With r²SCAN+rVV10, we obtain for Ag2GeTe2S (space group No. 36) a total magnetic moment per atom of 0.0 μB/atom.

Calculations on pyrite-type MgSe2 with HSE06 yield a total magnetic moment per atom of 0.0 μB/atom.

Calculations on CuInSiSe4 (space group I-4) with r²SCAN+rVV10 yield a total magnetic moment per atom of 0.0 μB/atom.

With HSE06+D3, we obtain for BeSnSb2 (space group I-42d) a total magnetic moment per atom of 0.0 μB/atom.

Calculations on double perovskite Ba2InSbO6 with r2SCAN yield a total magnetic moment per atom of 0.0 μB/atom.

With r²SCAN+D4, we obtain for BiSb24As7S48 (space group No. 8) a total magnetic moment per atom of 0.0 μB/atom.

With PBEsol, we obtain for V64RhAl31C32 (space group No. 187) a total magnetic moment per atom of 0.0 μB/atom.

With r2SCAN, we obtain for CsCl-type HfPd a total magnetic moment per atom of 0.0 μB/atom.

With r2SCAN, we obtain for marcasite-type MnSb2 (space group Pnnm) a total magnetic moment per atom of 0.0 μB/atom.

With r²SCAN+rVV10, we obtain for Ag16Hg7Sn8VSe32 (space group P1) (remark: the magnetic order is undecided) a total magnetic moment per atom of 0.0 μB/atom.

With r2SCAN, we obtain for Sc17HfB36 (space group R-3m) a total magnetic moment per atom of 0.0 μB/atom.

With r²SCAN+rVV10, we obtain for Sn2Ge4Te7 (space group R-3m) a total magnetic moment per atom of 0.0 μB/atom.

Calculations on Nb3Ni2 (space group No. 139) with r2SCAN yield a total magnetic moment per atom of 0.0 μB/atom.

With HSEsol, we obtain for Cs7BaPd4I24 (space group No. 42) a total magnetic moment per atom of 0.0 μB/atom.

With PBEsol, we obtain for ZrNi2Si2 (space group No. 139) a total magnetic moment per atom of 0.0 μB/atom.

Calculations on BaNiZn2 (space group No. 63) with r2SCAN yield a total magnetic moment per atom of 0.0 μB/atom.